Computed values

* the reaction CH3OH* → CH3O* + H* on Ir(211) precovered with 12.8 F per nm², 1.09 nm² cell: harmonic transition-state theory on r2SCAN+rVV10//rev-vdW-DF2 (remark: the same calculation in rev-vdW-DF2 missed its lab check on clean surfaces' barriers; the layer rearranges into a higher form than its reference, and a lower one may exist; the barrier may be far too high, as the path may not begin at the reactant's lowest pose) base-10 logarithm of the per-site reverse rate constant in s⁻¹ at 300 °C and unit coverages 5.8